Simulation summary

Compound & Case & Theory & Remark & Result \\
\hline
acidic Si–C hydrolysis (cluster: Si(CH3)(OH)2-CH3, model for: low-k SiCOH, etchant: aq. H3O⁺) & 3 added explicit waters, c(etchant) = 1 mol/L, direct no-adduct path instead of the lowest path located & ωB97M-V/C-PCM//B3LYP-D4 & this method missed its lab check; probably too high, as the hydronium must stay beside the bond & largest free energy barrier at 25 °C measured from the reactants or any preceding minimum 173.0 kJ mol⁻¹ \\
aqueous cleavage of the Ge-Si bond of GeH2-Si on an edge of a ten-atom cage cut from silicon and capped with H, as on a (100) face, with Si elsewhere (a cluster model of SiGe) by water & in pure water, 3 extra waters treated explicitly, direct reaction without adduct formation, not the most favorable pathway found & ωB97M-V/C-PCM//B3LYP-D4 & this method missed its lab check; ωB97M-V's barriers for Ge and SiGe are far above those from measured etch rates & largest free energy barrier at 25 °C measured from the reactants or any preceding minimum 198.7 kJ mol⁻¹ \\
Ti–O bond cleavage in Ti(OH)3-OTi(OH)3 (a cluster model of TiO2) by F⁻ in aqueous solution & no explicit water beyond the model, etchant concentration 1 mol·L⁻¹, initial binding of the new group at the metal & PBE0-D3(BJ)/SMD//B3LYP-D4 & this method missed its lab check; the metal has fewer neighbors than in many solids, so may react far more easily than its film; the metal may hold too few waters; with so few waters the barrier may be far off; ωB97M-V's barriers on metals are below measured ones; forms with a further bridge, which can be much lower, were left out & largest free energy barrier at 25 °C measured from the reactants or any preceding minimum 51.7 kJ mol⁻¹; log₁₀(k_TST/s⁻¹) per bond (25 °C, [etchant] = 1 M) 3.7 \\
nucleophilic cleavage of the Si–Br bond in Si(SiH3)3–Br (a cluster model for Si following a halogen etch) by the F⁻ anion in aqueous media & 3 additional explicit water molecules, 1 M etchant, associative mechanism & PBE0-D3(BJ)/SMD//B3LYP-D4 & this method missed its lab check; rough, as its top isn't a saddle & largest free energy barrier at 25 °C measured from the reactants or any preceding minimum 39.7 kJ mol⁻¹; log₁₀(k_TST/s⁻¹) per bond (25 °C, [etchant] = 1 M) 5.8 \\
aqueous cleavage of the Si-O bond of Si(CH3)(OH)2-OSiH3 (a cluster model of a low-k organosilicate) by H2O2 (keeping its O-O bond) & 3 additional explicit water molecules, 1 M etchant, associative pathway, not the lowest path found & ωB97M-V/C-PCM//B3LYP-D4 & this method missed its lab check & largest free energy barrier at 25 °C measured from the reactants or any preceding minimum 108.9 kJ mol⁻¹ \\
oxidation of the Si–Ge bond in the SiGe cluster model Si(GeH3)3-GeH3 by H2SO5 in aqueous solution & one-step oxidation mechanism, with 3 additional explicit waters, etchant as a preformed complex at 1 M & ωB97M-V/C-PCM//B3LYP-D4 & this method missed its lab check; probably too high, as this functional overestimates saddles with a long O-O bond; ωB97M-V's barriers for Ge and SiGe are far above those from measured etch rates & largest free energy barrier at 25 °C measured from the reactants or any preceding minimum 152.6 kJ mol⁻¹; log10(k_Eyring/s⁻¹) per bond at 25 °C with 1 mol/L pre-associated etchant -13.9 \\
wet-etch step in which HF in water breaks the Si-Ge bond of the SiGe cluster model Si(GeH3)(OH)2-GeH3 & 1 explicit waters beyond the reactants, c(etchant) = 1 mol/L, associative & ωB97M-V/C-PCM//B3LYP-D4 & this method missed its lab check; ωB97M-V's barriers for Ge and SiGe are far above those from measured etch rates & largest free energy barrier at 25 °C measured from the reactants or any preceding minimum 85.1 kJ mol⁻¹; log₁₀(k_TST/s⁻¹) per bond (25 °C, [etchant] = 1 M) -2.1 \\
reaction of NH2OH, via its O atom, with the SiO2 cluster model Si(OSiH3)2F-OSiH3 that breaks the Si–O bond in aqueous solution & 3 additional explicit water molecules, 1 M etchant, associative mechanism & ωB97M-V/SMD//B3LYP-D4 & this method missed its lab check & largest free energy barrier at 25 °C measured from the reactants or any preceding minimum 72.7 kJ mol⁻¹; log₁₀(k_TST/s⁻¹) per bond (25 °C, [etchant] = 1 M) 0.1; log10 of the bimolecular Eyring rate constant per bond (L mol⁻¹ s⁻¹, 25 °C, dilute limit) 0.1 \\
Si–Si bond scission by OH⁻ in water for the silicon model cluster Si(SiH3)2(OH)–SiH3 & 6 additional explicit water molecules, 1 M etchant, associative mechanism & ωB97M-V/SMD//B3LYP-D4 & this method missed its lab check & largest free energy barrier at 25 °C measured from the reactants or any preceding minimum 45.5 kJ mol⁻¹; log₁₀(k_TST/s⁻¹) per bond (25 °C, [etchant] = 1 M) 4.8; log10 of the bimolecular Eyring rate constant per bond (L mol⁻¹ s⁻¹, 25 °C, dilute limit) 8.2 \\
reaction of Si(NHSiH3)F2-NHSiH3 (Si3N4 cluster model) with two HF in water to break the Si–N bond & associative reaction path, 1 M etchant as a preformed complex, 3 added explicit waters & ωB97M-V/C-PCM//B3LYP-D4 & this method missed its lab check; ωB97M-V's Si-N barriers are far below those from measured etch rates & largest free energy barrier at 25 °C measured from the reactants or any preceding minimum 57.4 kJ mol⁻¹; log10(k_Eyring/s⁻¹) per bond at 25 °C with 1 mol/L pre-associated etchant 2.7 \\
the aqueous cleavage of the Hf-O bond of Hf(OH)3-OHf(OH)3 (a cluster model of HfO2) by HF2⁻ & 4 further explicit waters, etchant at 1 mol/L, a path on which the metal first binds the new group & LC-ωPBE-D3(BJ)/SMD//B3LYP-D4 & this method missed its lab check; the metal has fewer neighbors than in many solids, so may react far more easily than its film; the metal may hold too few waters; ωB97M-V's barriers on metals are below measured ones; forms with a further bridge, which can be much lower, were left out & largest free energy barrier at 25 °C measured from the reactants or any preceding minimum 58.3 kJ mol⁻¹; log₁₀(k_TST/s⁻¹) per bond (25 °C, [etchant] = 1 M) 2.6 \\
aqueous reaction Si(CH3)2(OH)-OH + H2O (Si–O cleavage, low-k organosilicate cluster model) & +3 explicit H2O, pure H2O, associative & ωB97M-V/C-PCM//B3LYP-D4 & this method missed its lab check & largest free energy barrier at 25 °C measured from the reactants or any preceding minimum 141.1 kJ mol⁻¹; lg(k/s⁻¹) per bond from Eyring theory in pure H2O at 25 °C -11.9 \\
aqueous cleavage of the Si-O bond of Si(CH3)2(OH)-OH (a cluster model of a low-k organosilicate) by OH⁻ & 3 additional explicit water molecules, 1 M etchant, associative mechanism & LC-ωPBE-D3(BJ)/SMD//B3LYP-D4 & this method missed its lab check & largest free energy barrier at 25 °C measured from the reactants or any preceding minimum 70.4 kJ mol⁻¹; log₁₀(k_TST/s⁻¹) per bond (25 °C, [etchant] = 1 M) 0.5 \\
wet-etch step in which HF in water breaks the Ge-O bond of the SiGe cluster model GeH(SiH3)2-OH & 3 added explicit waters, c(etchant) = 1 mol/L, direct no-adduct path instead of the lowest path located & ωB97M-V/C-PCM//B3LYP-D4 & this method missed its lab check & largest free energy barrier at 25 °C measured from the reactants or any preceding minimum 71.2 kJ mol⁻¹ \\
wet-etch step in which HF in water breaks the Sc-N bond of the ScN cluster model ScF2(H2O)-NHSc(OH)2(H2O) & extra explicit waters: 3, etchant: 1 M, path: new group binds to the metal first & ωB97M-V/C-PCM//B3LYP-D4 & this method missed its lab check; the metal has fewer neighbors than in many solids, so may react far more easily than its film; the metal may hold too few waters; ωB97M-V's barriers on metals are below measured ones; forms with a further bridge, which can be much lower, were left out & largest free energy barrier at 25 °C measured from the reactants or any preceding minimum 57.8 kJ mol⁻¹; log₁₀(k_TST/s⁻¹) per bond (25 °C, [etchant] = 1 M) 2.7 \\
aqueous-phase attack of the HF2⁻ ion that cleaves the Si–N bond of Si(NH2)3-NH2 (a cluster representing silicon nitride) & 4 additional explicit water molecules, 1 M etchant, associative mechanism & PBE0-D3(BJ)/SMD//B3LYP-D4 & this method missed its lab check; ωB97M-V's Si-N barriers are far below those from measured etch rates & largest free energy barrier at 25 °C measured from the reactants or any preceding minimum 31.4 kJ mol⁻¹; log₁₀(k_TST/s⁻¹) per bond (25 °C, [etchant] = 1 M) 7.3 \\
aqueous Si-Br bond hydrolysis in the halogen-etched Si model cluster Si(SiH3)3-Br & +4 explicit H2O, pure H2O, associative & ωB97M-V/SMD//B3LYP-D4 & this method missed its lab check; rough, as its top isn't a saddle & largest free energy barrier at 25 °C measured from the reactants or any preceding minimum 32.3 kJ mol⁻¹; lg(k/s⁻¹) per bond from Eyring theory in pure H2O at 25 °C 7.1 \\
aqueous-phase attack of the H2PO4⁻ ion that cleaves the Si–N bond of Si(NH2)(OH)2-NH2 (a cluster representing silicon nitride) & 3 additional explicit water molecules, 1 M etchant, associative pathway, not the lowest path found & r2SCAN-D4/SMD//B3LYP-D4 & this method missed its lab check; ωB97M-V's Si-N barriers are far below those from measured etch rates & largest free energy barrier at 25 °C measured from the reactants or any preceding minimum 21.3 kJ mol⁻¹ \\
the aqueous cleavage of the Si-C bond of SiF3-C(SiH3)3 (a cluster model of SiC or SiCO) by F⁻ & 3 further explicit waters, etchant at 1 mol/L, associative path & ωB97M-V/SMD//B3LYP-D4 & this method missed its lab check; rough, as its top isn't a saddle & largest free energy barrier at 25 °C measured from the reactants or any preceding minimum 94.0 kJ mol⁻¹; log₁₀(k_TST/s⁻¹) per bond (25 °C, [etchant] = 1 M) -3.7; log10 of the bimolecular Eyring rate constant per bond (L mol⁻¹ s⁻¹, 25 °C, dilute limit) -0.3 \\
the aqueous cleavage of the Hf-N bond of Hf(NH2)3-NHHf(NH2)3 (a cluster model of a nitrogen-rich nitride of Hf) by H3PO4 & 3 further explicit waters, etchant at 1 mol/L, a path on which the metal first binds the new group & r2SCAN-D4/SMD//B3LYP-D4 & this method missed its lab check; the metal has fewer neighbors than in many solids, so may react far more easily than its film; the metal may hold too few waters; ωB97M-V's barriers on metals are below measured ones; forms with a further bridge, which can be much lower, were left out & overall free-energy barrier ΔG‡ (25 °C, largest climb from the reactants or any earlier minimum, even an off-pathway one) 71.1 kJ mol⁻¹; log₁₀(k_TST/s⁻¹) per bond (25 °C, [etchant] = 1 M) 0.3 \\
the aqueous cleavage of the Al-P bond of Al(OH)2(H2O)-PH2 (a cluster model of AlP) by water & 3 further explicit waters, in pure water, an alternative to the lowest path found, hydrolysis & PBE0-D3(BJ)/SMD//B3LYP-D4 & this method missed its lab check; the metal has fewer neighbors than in many solids, so may react far more easily than its film; the metal may hold too few waters; ωB97M-V's barriers on metals are below measured ones & largest free energy barrier at 25 °C measured from the reactants or any preceding minimum 39.0 kJ mol⁻¹ \\
oxidation of the Ge–Si bond in the SiGe cluster model GeH2(SiH3)-SiH3 by H2O2 in aqueous solution & 4 additional explicit water molecules, 1 M etchant, single-step oxidation, alternative to the lowest pathway found & ωB97M-V/C-PCM//B3LYP-D4 & this method missed its lab check; ωB97M-V's barriers for Ge and SiGe are far above those from measured etch rates & largest free energy barrier at 25 °C measured from the reactants or any preceding minimum 143.5 kJ mol⁻¹ \\
reaction of the OH⁻ anion with ScCl2(H2O)–NHSc(OH)2(H2O) (model compound for ScN) that cleaves the Sc–N linkage in water & 3 extra explicit H2O, [etchant] = 1 M, hydrolysis pathway & r2SCAN-D4/SMD//B3LYP-D4 & this method missed its lab check; the metal has fewer neighbors than in many solids, so may react far more easily than its film; the metal may hold too few waters; ωB97M-V's barriers on metals are below measured ones; forms with a further bridge, which can be much lower, were left out & largest free energy barrier at 25 °C measured from the reactants or any preceding minimum 44.5 kJ mol⁻¹; log₁₀(k_TST/s⁻¹) per bond (25 °C, [etchant] = 1 M) 5.0 \\
scission of the Si-O bond of Si(CH2Cl)(CH3)2-OSiH3 by water in aqueous medium, with Si(CH2Cl)(CH3)2-OSiH3 a cluster model of a silylated oxide or low-k film & +3 explicit H2O, pure H2O, associative & r2SCAN-D4/SMD//B3LYP-D4 & this method missed its lab check & largest free energy barrier at 25 °C measured from the reactants or any preceding minimum 122.8 kJ mol⁻¹; lg(k/s⁻¹) per bond from Eyring theory in pure H2O at 25 °C -8.7 \\